{"compound": "Zn₂In₃GaO₈", "space_group": "R3̄m", "method": "HISS", "calculated bandgap [eV]": 4.11}
{"compound": "AgRhS₂", "space_group": "R3̄m", "method": "HISS", "lowest zone-center optical phonon frequency (negative if imaginary) [cm⁻¹]": 68.22}
{"compound": "Sr₂AuP", "space_group": "R3̄m", "method": "r²SCAN", "lowest zone-center optical phonon frequency (negative if imaginary) [cm⁻¹]": 62.81, "lattice thermal conductivity (κxx + κyy + κzz)/3 at 300 K [W m⁻¹ K⁻¹]": 1.294, "κph(300 K) perpendicular to the c axis [W m⁻¹ K⁻¹]": 1.409, "c-axis component of the lattice thermal conductivity tensor at 300 K [W m⁻¹ K⁻¹]": 1.065, "isotopically pure lattice thermal conductivity κ_pure at 300 K, averaged over x, y and z [W m⁻¹ K⁻¹]": 1.294}
{"compound": "Na₂AgScCl₆", "space_group": "R3̄", "method": "BEEF-vdW", "B0 [GPa]": 26}
{"compound": "MoAgZn₂", "space_group": "P4/mmm", "method": "r²SCAN+SOC", "ΔEf [eV/atom]": 0.04}
{"compound": "Ga₅N₂PAs₂", "space_group": "R3m", "method": "r²SCAN-L", "N(E) within ~0.2 eV of EF [states/eV per atom]": 0.060}
{"compound": "Y2GeBr2", "space_group": "R-3m", "method": "PET-OMat-S+D3(BJ) (machine-learned potential)", "remark": "without LO-TO splitting", "highest Γ-point phonon frequency [cm⁻¹]": 229}
{"compound": "rock-salt strontium oxide", "space_group": "Fm3̄m", "method": "r²SCAN+D3(BJ)-ATM", "static relative permittivity": 16.5, "experiment": "static permittivity 13.1 (rocksalt)"}
{"compound": "SrAlPdGe₂", "space_group": "I4̄m2", "method": "r²SCAN+SOC", "N(E) within ~0.2 eV of EF [states/eV per atom]": 0.228}
{"compound": "LiCdAs", "space_group": "P63mc", "method": "PBEsol", "B0 [GPa]": 51}
{"compound": "Cs₂AsNO₆", "space_group": "Pmm2", "method": "HLE16", "mean high-frequency relative permittivity": 2.198, "static refractive index n(0) averaged over directions": 1.482}
{"compound": "K2Na2SeTe", "space_group": "P4mm", "method": "PET-OMat-S (machine-learned potential)", "remark": "without LO-TO splitting", "highest Γ-point phonon frequency [cm⁻¹]": 190}
{"compound": "Mn₄Fe₂GeSi", "space_group": "P4̄m2", "method": "PBEsol", "remark": "doubtful", "magnetic moment per atom [μB/atom]": 0.51}
{"compound": "MgZnGeSe₄", "space_group": "I4̄", "method": "r²SCAN", "remark": "doubtful", "electron effective mass m* [m_0]": 0.79}
{"compound": "CuInSe2", "space_group": "P-4m2", "method": "revPBE0", "calculated minimum direct band gap [eV]": 1.348, "experiment": "CuInSe2 (chalcopyrite, I-42d): band gap 0.99 eV"}
{"compound": "K₂Ag₂ThS₄", "space_group": "C2/m", "method": "SevenNet-l3i5 (machine-learned potential)", "volume per atom [Å3/atom]": 25.7}
{"compound": "W₂MoS₆", "space_group": "Cm", "system": "(001) in-plane biaxial strain of -1.2%", "method": "r²SCAN+D3(BJ)", "maximum distance from S to its first-shell neighbors [Å]": 2.412, "strain along the (001) plane normal [%]": 0.330}
{"compound": "Ba₂LuPO₆", "space_group": "Fm3̄m", "method": "BEEF-vdW", "volume per atom [Å3/atom]": 13.0}
{"compound": "MgCdO₂", "space_group": "Pmmn", "method": "r²SCAN", "ρ [g/cm^3]": 6.194, "average nearest-neighbor distance [Å]": 2.143, "unit-cell parameter a [Å]": 3.119, "length of lattice vector b [Å]": 4.513, "c lattice constant [Å]": 6.427, "minimum distance from Cd to any other atom [Å]": 2.262}
{"compound": "SrMg₄O₅", "space_group": "C2/m", "method": "LDA", "directionally averaged hole effective mass (harmonic mean) [m_0]": 0.907}
{"compound": "Ag3Pd", "space_group": "I4/mmm", "method": "r²SCAN", "ρ [g/cm^3]": 10.76, "average nearest-neighbor distance [Å]": 2.851, "unit-cell parameter a [Å]": 4.084, "c lattice constant [Å]": 7.959, "average distance from the Pd site to its 12 nearest neighbors [Å]": 2.863}
{"compound": "normal spinel magnesium orthostannate", "space_group": "Fd3̄m", "method": "HSE06", "calculated bandgap [eV]": 3.75}
{"compound": "Ca₂Y₂AgAuTe₆", "space_group": "Amm2", "method": "r²SCAN+D3(BJ)-ATM", "directionally averaged hole effective mass (harmonic mean) [m_0]": 0.399, "maximum zone-centre phonon frequency ω_max of the modelled cell [cm⁻¹]": 181.6}
{"compound": "Hf2TaNb5S12", "space_group": "P1", "method": "GFN1-xTB (tight binding)", "remark": "doubtful", "electron effective mass m* [m_0]": 2.09}